First-principles data

Crystal  Space group  Case  Functional  Remark  Result
AgNi2AsO6  R3  spins ferromagnetic  r²SCAN  -  maximum site-projected spin moment 1.618 μB
KYFeCl6  No. 149  -  HSE06  -  maximum site-projected spin moment 3.596 μB
Zn2CrSe4  No. 111  -  r²SCAN+rVV10  -  maximum site-projected spin moment 2.279 μB
LiSc2OsO6  No. 14  -  PBEsol  -  maximum site-projected spin moment 1.959 μB
Zr3VTa6Si8  No. 1  -  r²SCAN  doubtful  maximum site-projected spin moment 1.771 μB
Cr2HfZr2S8  No. 12  -  HSE06  -  maximum site-projected spin moment 3.107 μB
RbVS2O8  C2/m  on the lattice of KVS2O8  r²SCAN  -  maximum site-projected spin moment 1.857 μB
LaCmBr3Cl3  No. 174  +3% uniaxial deformation along [11-20], cell otherwise fixed  r²SCAN50  -  maximum site-projected spin moment 6.655 μB
BaNiO2  No. 152  UUD spin structure  r²SCANh  -  maximum site-projected spin moment 1.616 μB
LuVAsO  Pmma  -  B1WC  -  maximum site-projected spin moment 2.400 μB
RaMoF6  R-3m  -1% biaxial strain in the (11-20) plane  r²SCAN+SOC  -  maximum site-projected spin moment 1.703 μB; largest orbital moment magnitude on any atom 0.136 μB
Ba2SrFeSe6  No. 87  -  r²SCAN  -  maximum site-projected spin moment 3.432 μB